Q: What does r2SCAN give for Ba5NbN5 (space group Pbcm)?
A: The electron mass parallel to the b-axis is 0.43 m₀, the electron mass parallel to the c-axis is 0.54 m₀ and the electron effective mass along [100] is 0.66 m₀.

Q: What does r²SCAN+rVV10 give for Te (tellurium) (space group Cmmm) (remark: elastically unstable)?
A: The elastic tensor component C11 is 24.9 GPa, the elastic tensor component C12 is 21.4 GPa, the elastic tensor component C13 is 16.6 GPa, the elastic tensor component C22 is 79.0 GPa, the elastic tensor component C23 is 5.5 GPa and the elastic tensor component C33 is 125 GPa.

Q: What does r2SCAN give for V2WCr6 (space group R-3)?
A: The formation energy is 0.08 eV/atom.

Task: estimate the r2SCAN result for Sr6ScRu2O12 (space group C2/m).
Answer: electron occupation of the 3d subshell per scandium atom 1.3, band center ε_3d − EF of occupied Sc states -4.13 eV, electron occupation of the 4d subshell per ruthenium atom 5.7, band center ε_4d − EF of occupied Ru states -4.83 eV, electron occupation of the 2p subshell per oxygen atom 5.1 and band center ε_2p − EF of occupied O states -3.70 eV

Q: What does r2SCAN give for BaAg4Cu3F12 (space group Im-3)?
A: The D_calc is 5.50 g/cm³.

Q: What does r2SCAN give for ZrNb2C2 (space group Immm)?
A: The reflectance at a wavelength of 450 nm is 47 %, the reflectance at a wavelength of 550 nm is 47 %, the reflectance at a wavelength of 633 nm is 48 % and the reflectance at a wavelength of 650 nm is 48 %.

Q: What does r2SCAN give for SrMgF4 (strontium magnesium tetrafluoride) (space group P21/c)?
A: The closest Mg–F contact distance is 1.90 Å and the closest Sr–F contact distance is 2.33 Å.

Q: What does r²SCAN+rVV10 give for Ba2HOI (space group C2/m)?
A: The hole effective mass along [010] is 1.9 m₀ and the mh* (∥ a) is 2.2 m₀.

Q: What does r²SCAN + SOC give for Fr2IBr (space group R-3m)?
A: The spin-orbit-induced spin splitting in the valence band is 0.00 meV, the k-linear spin-splitting coefficient of the valence band is 0.00 eV Å, the spin splitting of the conduction band is 0.00 meV and the CB spin-splitting coefficient α is 0.00 eV Å.

Task: estimate the r²SCAN+rVV10 result for TmTe2 (space group P4/nmm).
Answer: Drude plasma energy ħΩ_p 5.11 eV, rms electron group velocity at EF 13.9 ×10⁵ m/s, bulk resistivity × electron mean free path 26.7 ×10⁻¹⁶ Ω m², minimum plasma energy ħω_p 0.31 eV, maximum plasma frequency 6.26 eV and ρλ product along the best axis 17.8 ×10⁻¹⁶ Ω m²

Task: estimate the r²SCAN+rVV10 result for Ti4NbTe8 (space group C2/m).
Answer: elastic tensor component C44 29.3 GPa, elastic tensor component C55 37.5 GPa, elastic tensor component C66 43.7 GPa, elastic tensor component C15 -6.7 GPa, elastic tensor component C25 -3.2 GPa and elastic tensor component C35 4.3 GPa

Q: What does r²SCAN shifted to the HSE06 gap give for Cs2BaCeF8 (space group I-4m2)?
A: The direct absorption edge (α = 1 μm⁻¹) is 4.56 eV, the computed onset–gap separation (E_onset − E_gap) is 0.01 eV, the direct absorption edge (α = 10 μm⁻¹) is 4.61 eV, the direct-transition absorption coefficient α(589 nm) is 0.00 per μm and the photovoltaic efficiency limit of a 0.5 μm film from direct optical transitions is 0.0 %.

Q: What does r2SCAN give for the 193Ir Mössbauer spectrum of SrCaLa2Ir (space group P4/mmm)?
A: The chemical isomer shift of Ir relative to iridium metal is 3.55 mm/s.

Q: What does r2SCAN give for La2Ag3AuAl4 (space group P-4m2)?
A: The ε″ (interband, 0.5 eV) is 65, the ε″ (interband, 0.75 eV) is 38, the ε″ (interband, 1 eV) is 26, the ε″ (interband, 1.25 eV) is 20, the ε″ (interband, 1.5 eV) is 16 and the ε″ (interband, 2 eV) is 16.

Task: estimate the r2SCAN result for Ta4AlC2P (space group P-6m2).
Answer: electric field gradient Vzz at Al -4.22 ×10²¹ V/m², EFG asymmetry (Al) 0.00, magnitude of CQ(Al) 15.0 MHz, highest Al NQR frequency 4.49 MHz, electric field gradient Vzz at C 0.20 ×10²¹ V/m² and EFG asymmetry (C) 0.00

Task: estimate the r²SCAN+rVV10 result for Y3PtTe (space group P21/m).
Answer: ε″ (interband, 3 eV) 6.3 and ε″ (interband, 5 eV) 8.8